Calculated properties

At the BEEF-vdW level, beta-WB (space group Cmcm) (-0.8% uniaxial strain parallel to [010]) shows a density of states within about 0.2 eV of the Fermi level of 0.406 states/eV per atom, a mean Fermi velocity of 6.407 10⁵ m/s, an energy relative to the unstrained cell of 0.682 meV/atom and a uniaxial stress, positive in tension of -2.893 GPa.
According to HSE06, Pt₂Ge₃Se₅ (space group R-3m) (at 12 GPa) (remark: doubtful) has a density of states within about 0.2 eV of the Fermi level of 0.333 states/eV per atom.
At the SOGGA11 level, NbNi₃ (space group P6₃/mmc) shows a density of states within about 0.2 eV of the Fermi level of 0.624 states/eV per atom and an energy relative to the I4/mmm structure of 10.55 meV/atom.
According to vdW-DF-C09, V₅Mo₂ (space group I4/mmm) has a density of states within about 0.2 eV of the Fermi level of 1.234 states/eV per atom.
At the PBEsol level, Zr₂TaMn₃ (space group P4/mmm) (-0.8% uniaxial strain parallel to [001]) shows a density of states within about 0.2 eV of the Fermi level of 0.987 states/eV per atom, a largest spin moment on one atom of 0.000 μB, an energy relative to the unstrained cell of 0.833 meV/atom and a uniaxial stress, positive in tension of -2.357 GPa.
According to LDA, layered perovskite Sr₂VO₄ ((100)-plane biaxial strain: -1.5%) has a density of states within about 0.2 eV of the Fermi level of 0.339 states/eV per atom, a spin polarisation near the Fermi level of 79.98 % and a largest spin moment on one atom of 0.651 μB.
According to MN15-L, Ag₈Li (space group P-3m1) has a density of states within about 0.2 eV of the Fermi level of 0.267 states/eV per atom.
At the PBEsol level, CdMn₃Se₂Te₂ (space group R3m) (at 2 GPa) (remark: not the ground state) shows a density of states within about 0.2 eV of the Fermi level of 0.432 states/eV per atom, a spin polarisation near the Fermi level of -44.59 % and a largest spin moment on one atom of 4.285 μB.
According to SCAN, Ti₆PdSe₂ (space group P-62m) (in the unit cell of Zr₆PdSe₂) has a density of states within about 0.2 eV of the Fermi level of 0.721 states/eV per atom.
According to PBEsol, MoPd₃Si₂ (space group P4/mmm) has a density of states within about 0.2 eV of the Fermi level of 0.627 states/eV per atom, a shear modulus (Hill average) of 44.48 GPa, a Young's modulus (Hill average) of 124.6 GPa, an elastic constant C11 of 269.8 GPa, an elastic constant C12 of 157.8 GPa and an elastic constant C13 of 194.9 GPa.
At the r2SCAN level, Sc₅Pt₄Sn (space group P4/mmm) (uniaxially strained by +2.4% along [100], zero transverse strain) shows a density of states within about 0.2 eV of the Fermi level of 0.556 states/eV per atom and a uniaxial stress, positive in tension of 2.820 GPa.
According to HSE06, Mn₃Ir₄Ga (space group Pmmm) ((001)-plane biaxial strain: -1.6%) has a density of states within about 0.2 eV of the Fermi level of 0.410 states/eV per atom, a spin polarisation near the Fermi level of 38.48 % and a largest spin moment on one atom of 3.898 μB.
According to PBEsol, Zr₃Pt₂Si₄ (space group C2/m) has a density of states within about 0.2 eV of the Fermi level of 0.293 states/eV per atom.
At the WC level, TiTa (space group Pmmn) shows a density of states within about 0.2 eV of the Fermi level of 1.415 states/eV per atom.
At the r2SCAN-L level, TiCoPtAl (space group Pmma) (+1.5% uniaxial strain parallel to [010]) shows a density of states within about 0.2 eV of the Fermi level of 0.711 states/eV per atom.
At the BEEF-vdW level, SrAgGe3 (space group I4mm) shows a density of states within about 0.2 eV of the Fermi level of 0.321 states/eV per atom.